DFT results

r²SCAN predicts that Li2LaCeO2Se2 in P4mm has a number of electrons in occupied 4f states per Ce atom of 1.2, a mean energy of the filled cerium 4f states measured from the valence band edge of -0.50 eV, a number of electrons in occupied 2p states per O atom of 4.7, a mean energy of the filled oxygen 2p states measured from the valence band edge of -4.68 eV, a number of electrons in occupied 4p states per Se atom of 5.1 and a mean energy of the filled selenium 4p states measured from the valence band edge of -3.47 eV.
r2SCAN+rVV10 gives Ni2SbSe2 in P6_3/mmc a number of electrons in occupied 4p states per Se atom of 4.4 and a Se 4p-band center vs. E_F (occupied states) of -3.36 eV.
r²SCAN gives Ba3AuIn2 in C2/c a number of electrons in occupied 5p states per In atom of 3.0 and an In 5p-band center vs. E_F (occupied states) of -1.37 eV.
r²SCAN gives ordered In0.25Ga0.625Al0.125 in P-1 a number of electrons in occupied 4p states per Ga atom of 1.9, a Ga 4p-band center vs. E_F (occupied states) of -3.73 eV, a number of electrons in occupied 3p states per Al atom of 1.9 and an Al 3p-band center vs. E_F (occupied states) of -4.33 eV.
r²SCAN gives La2Ir4AlSn3 in P-4m2 a number of electrons in occupied 3p states per Al atom of 2.0, an Al 3p-band center vs. E_F (occupied states) of -3.35 eV, a number of electrons in occupied 5s states per Sn atom of 1.3, a Sn 5s-band center vs. E_F (occupied states) of -8.21 eV, a number of electrons in occupied 5p states per Sn atom of 2.6 and a Sn 5p-band center vs. E_F (occupied states) of -3.53 eV.
r2SCAN+U gives Pb2NiPuO8 in Cmmm a number of electrons in occupied 6d states per Pu atom of 1.5, a mean energy of the filled plutonium 6d states measured from the valence band edge of -3.54 eV, a number of electrons in occupied 5f states per Pu atom of 4.7, a mean energy of the filled plutonium 5f states measured from the valence band edge of -1.82 eV, a number of electrons in occupied 2p states per O atom of 4.7 and a mean energy of the filled oxygen 2p states measured from the valence band edge of -2.39 eV.
r²SCAN predicts that Hf2TiRh3 in P-3m1 has a number of electrons in occupied 5d states per Hf atom of 2.9, a Hf 5d-band center vs. E_F (occupied states) of -3.41 eV, a number of electrons in occupied 3d states per Ti atom of 2.7, a Ti 3d-band center vs. E_F (occupied states) of -2.48 eV, a number of electrons in occupied 4d states per Rh atom of 8.3 and a Rh 4d-band center vs. E_F (occupied states) of -3.48 eV.
r²SCAN predicts that K2UO2Se2 in C2/m has a number of electrons in occupied 2p states per O atom of 4.3, a mean energy of the filled oxygen 2p states measured from the valence band edge of -3.82 eV, a number of electrons in occupied 4p states per Se atom of 4.7 and a mean energy of the filled selenium 4p states measured from the valence band edge of -0.89 eV.
r2SCAN+U gives Cu3Co4ZrO12 in Immm a number of electrons in occupied 3d states per Cu atom of 9.1, a Cu 3d-band center vs. E_F (occupied states) of -4.44 eV, a number of electrons in occupied 3d states per Co atom of 7.1, a Co 3d-band center vs. E_F (occupied states) of -3.29 eV, a number of electrons in occupied 4d states per Zr atom of 1.7 and a Zr 4d-band center vs. E_F (occupied states) of -4.11 eV.
r2SCAN+rVV10 gives MnTa2Te6 in C2/m a number of electrons in occupied 5p states per Te atom of 4.3 and a Te 5p-band center vs. E_F (occupied states) of -2.98 eV.
r²SCAN gives Y3Pd4Al2 in C2/m a number of electrons in occupied 4d states per Y atom of 1.9, an Y 4d-band center vs. E_F (occupied states) of -2.37 eV, a number of electrons in occupied 4d states per Pd atom of 9.3, a Pd 4d-band center vs. E_F (occupied states) of -3.64 eV, a number of electrons in occupied 3p states per Al atom of 2.3 and an Al 3p-band center vs. E_F (occupied states) of -2.73 eV.
r²SCAN predicts that KZn4SbO7 in P6_3mc has a number of electrons in occupied 3p states per K atom of 6.0, a mean energy of the filled potassium 3p states measured from the valence band edge of -11.94 eV, a number of electrons in occupied 3d states per Zn atom of 9.9, a mean energy of the filled zinc 3d states measured from the valence band edge of -4.38 eV, a number of electrons in occupied 5s states per Sb atom of 0.7 and a mean energy of the filled antimony 5s states measured from the valence band edge of -8.32 eV.
r²SCAN gives AgTi4(PO4)6 in P-1 a number of electrons in occupied 4d states per Ag atom of 9.5, a mean energy of the filled silver 4d states measured from the valence band edge of -2.43 eV, a number of electrons in occupied 3d states per Ti atom of 1.9, a mean energy of the filled titanium 3d states measured from the valence band edge of -4.01 eV, a number of electrons in occupied 3p states per P atom of 1.0 and a mean energy of the filled phosphorus 3p states measured from the valence band edge of -5.25 eV.
r²SCAN predicts that BaIr4Ge6 in I-42m has a number of electrons in occupied 4p states per Ge atom of 2.7 and a Ge 4p-band center vs. E_F (occupied states) of -3.92 eV.
r²SCAN gives Fe3Al in Immm a number of electrons in occupied 3d states per Fe atom of 6.8, a Fe 3d-band center vs. E_F (occupied states) of -2.54 eV, a number of electrons in occupied 3p states per Al atom of 2.7 and an Al 3p-band center vs. E_F (occupied states) of -3.81 eV.
r2SCAN+U gives Ba2Fe3O8 in P-1 a number of electrons in occupied 5p states per Ba atom of 5.9, a mean energy of the filled barium 5p states measured from the valence band edge of -10.60 eV, a number of electrons in occupied 3d states per Fe atom of 5.7, a mean energy of the filled iron 3d states measured from the valence band edge of -5.24 eV, a number of electrons in occupied 2p states per O atom of 5.1 and a mean energy of the filled oxygen 2p states measured from the valence band edge of -2.42 eV.